Simulation summary

[r2SCAN] SrGa2Bi in P4/mmm: formation energy = -0.31 eV per atom
[PET-OMAD-S (machine-learned potential)] Ga4AsSb3 in I-42m: formation energy = -0.16 eV per atom